## TaMoS4 (P-6m2), Cr_Mo defect, +1% (0001) epitaxial strain, dopant fraction 1/4
PET-OMat-S (machine-learned potential) results
remark: doubtful: it includes the strain energy of another functional's geometry
energy of substitution: 0.94 eV

## MoReS2Se2 (P1), P_S defect (site 4 of 4), on 1 of 8 sublattice sites
PBE+D3(BJ) results
DOS within ~0.4 eV of E_F: 0.333 states/eV per atom

## (001) B1 HfN surface, film 9.0 angstroms in thickness
RPBE results
DOS within ~0.2 eV of E_F: 0.420 states/eV per atom

## CdHg2SeTe2 (P3m1)
HSE results
calculated energy gap between occupied and unoccupied states: 0.066 eV

## WGeSi (Cmcm)
PET-OMat-S (machine-learned potential) results
polycrystalline shear modulus in the Voigt-Reuss-Hill approximation: 137.0 GPa
Hill Young's modulus E_H: 330.8 GPa
ν (Hill average): 0.207
isotropic aggregate V_P: 5.849 km/s
shear sound speed (polycrystalline): 3.554 km/s
Debye temperature Θ_D from the average sound velocity: 479.2 K

## ZrMoSe2Te2 (Cm)
rev-vdW-DF2 results
DOS within ~0.2 eV of E_F: 0.540 states/eV per atom

## KLiTe (P4/nmm), neutral Li_Te defect, (001)-oriented, in-plane biaxial strain of +1.5%, supercell size 24 atoms
rSCAN results
calculated widest gap in the density of states around E_F: 0.795 eV
calculated energy gap between occupied and unoccupied states: 0.000 eV

## CdGeP2 (R3m)
GGA-PBEsol results
remark: doubtful
average electron speed at the Fermi level: 3.645 10⁵ m/s

## N-phase NaNbO3
r2SCANh results
calculated widest gap in the density of states around E_F: 4.064 eV
calculated energy gap between occupied and unoccupied states: 4.064 eV
measured: NaNbO3 (Pbcm): band gap = 3.4 eV (photoconductivity)

## GeSiCSn (P3m1), neutral v_Sn defect, 36-atom supercell
LAK results
DOS within ~0.4 eV of E_F: 0.197 states/eV per atom

## NiW, thin (110)-oriented layer, ≈9 Å thick, W → Pt substitution at the outermost W sites
DFT-LDA results
electron work function: 5.35 eV

## (11-20) ordered Mg0.25Cd0.75Se0.5Te0.5 surface (P3m1), film 9.0 angstroms in thickness
GGA-PBEsol results
remark: doubtful: it includes the strain energy of another functional's geometry
γ_surf: 0.33 J/m2

## (110) In3AsP2 surface (P4mm), film 11.3 angstroms in thickness
GGA-PBE results
γ_surf: 0.29 J/m2

## cristobalite SiO2 (P41212)
GGA-PBE results
remark: doubtful: it includes the strain energy of another functional's geometry
formation energy from the elements: -2.60 eV/atom
measured: formation enthalpy = -909.5 kJ/mol (α-cristobalite, 298 K)

## (110) InGa2P3 surface (Cmc21), film 7.8 angstroms in thickness
PBEsol+D3 results
remark: doubtful: it includes the strain energy of another functional's geometry
γ_surf: 0.85 J/m2

## wurtzite AlSb (P63mc), (11-20) surface, 4.4 Å film
PBE+D3(BJ) results
calculated VBM–CBM gap: 1.54 eV
measured: bulk AlSb (F-43m): band gap = 1.65 eV (indirect)